Within r2SCAN meta-GGA, rhombohedral Ba3 K1 O6 Sb1 in R-3c is found to have a net magnetization of 0.00 μB/atom.
2H-tungsten diselenide was studied in r2SCAN+rVV10, where its net magnetization equals 0.00 μB/atom.
Within r2SCAN meta-GGA, calcite-type cadmium carbonate is found to have a net magnetization of 0.00 μB/atom.
Within r2SCAN+rVV10, orthorhombic F6 Hg1 Zn2 in Pnma is found to have a net magnetization of 0.00 μB/atom.
rhombohedral K4 P2 Zn1 in R-3m was studied in r2SCAN meta-GGA, where its net magnetization equals 0.00 μB/atom.
Within DFT (PBE), hexagonal Ba1 Li1 Rh1 in P63/mmc is found to have a net magnetization of 0.00 μB/atom.
tetragonal F2 O4 P1 Sb1 in P4/n was studied in r2SCAN meta-GGA, where its net magnetization equals 0.00 μB/atom.
tetragonal Ge1 La1 Zr1 in I4/mmm was studied in r2SCAN meta-GGA, where its net magnetization equals 0.55 μB/atom.
Within r2SCAN+rVV10, tetragonal Ga2 Li1 Zr1 in P4/mmm is found to have a net magnetization of 0.00 μB/atom.
Within HSE06 hybrid DFT, orthorhombic ordered BeTe0.75Se0.25 in Pmn21 is found to have a net magnetization of 0.00 μB/atom.
beta-Li2TiO3 in C2/c was studied in HSE06 hybrid DFT, where its net magnetization equals 0.00 μB/atom.
YReB2 in Pnma was studied in r2SCAN+rVV10, where its net magnetization equals 0.00 μB/atom.
orthorhombic Al1 Li1 Mg2 O4 in Cmmm was studied in r2SCAN meta-GGA, where its net magnetization equals 0.00 μB/atom.
Within DFT (PBEsol), tetragonal Ge1 La1 Pt1 Si2 in P4/nmm is found to have a net magnetization of 0.00 μB/atom.
Within r2SCAN meta-GGA, monoclinic Ba2 La1 Nb1 O6 in P21/c is found to have a net magnetization of 0.00 μB/atom.
Within r2SCAN meta-GGA, orthorhombic Cu4 La1 Rh1 in Cmmm is found to have a net magnetization of 0.00 μB/atom.
Within r2SCAN meta-GGA, cubic Ac2 Bi1 Te1 in Fd-3m is found to have a net magnetization of 0.00 μB/atom.
rhombohedral C1 F2 Ti2 in R-3m was studied in rev-vdW-DF2, where its net magnetization equals 0.00 μB/atom.
Within r2SCAN+rVV10, hexagonal Ba2 Ga2 Ir1 Pt1 in P-6m2 is found to have a net magnetization of 0.00 μB/atom.
Within r2SCAN meta-GGA, monoclinic C2 Ce1 Ta1 in C2/m is found to have a net magnetization of 0.00 μB/atom.
C11b rhenium disilicide was studied in DFT (PBE), where its net magnetization equals 0.00 μB/atom.
Within r2SCAN+rVV10, tetragonal B1 Bi1 O3 Ra3 in P-421m is found to have a net magnetization of 0.00 μB/atom.
Within r2SCAN meta-GGA, rhombohedral ordered Cd1.5Zn1.5B2O6 in R3 is found to have a net magnetization of 0.00 μB/atom.
Within r2SCAN meta-GGA, cubic As1 Ta1 Tc2 in Fm-3m is found to have a net magnetization of 0.00 μB/atom.
Within r2SCAN meta-GGA, half-Heusler MgPdSb in F-43m is found to have a net magnetization of 0.00 μB/atom.
Within r2SCAN meta-GGA, Ca2H2Te in P-3m1 is found to have a net magnetization of 0.00 μB/atom.
Within r2SCAN+U, rhombohedral Bi2 Cu1 Fe1 O6 in R3 is found to have a net magnetization of 0.30 μB/atom.
Within r2SCAN meta-GGA, hexagonal Li2 Na1 in P63/mmc is found to have a net magnetization of 0.00 μB/atom.
Within r2SCAN meta-GGA, orthorhombic Bi1 Sn5 U2 in Pmmm is found to have a net magnetization of 0.00 μB/atom.
tetragonal Cu1 Ge2 Th1 Zn1 in I-4m2 was studied in r2SCAN meta-GGA, where its net magnetization equals 0.00 μB/atom.
xenotime-type holmium arsenate was studied in r2SCAN meta-GGA (remark: 4f moments left out), where its net magnetization equals 0.00 μB/atom.
Within r2SCAN meta-GGA, trigonal Bi2 Cd1 O6 in P-31m is found to have a net magnetization of 0.00 μB/atom.